Q: What does HSE06 give for N<sub>3</sub>Ta<sub>2</sub>Zr in P6<sub>3</sub>/mmc, #194?
A: The volume per atom is 11.1 Å^3/atom.